Computed values

1. α-GaN, manganese–vacancy complex (MnGa–VN), charge +1, spin 2, about Cs symmetry, nucleus: Ga with 4 N at 1.93 to 1.98 Å, 3.12 Å from the atom with the most spin, mean of 2 alike: PBEsol on HSE06 geometries (remark: the isotropic part lacks core polarization) A$_{iso}$(⁶⁹Ga) 9.96 MHz, dipolar hyperfine coupling T(⁶⁹Ga) (A∥ = A$_{iso}$ + 2T) 0.70 MHz